Computed values

We ran G0W0@r2SCAN (with r2SCAN's spin-orbit coupling added) on ZrBa4O6 (R-3c, No. 167) and found that its calculated least direct gap by G0W0 with spin-orbit coupling is 4.99 eV and its calculated excess of the least direct gap over the band gap by G0W0 with spin-orbit coupling is 0.00 eV.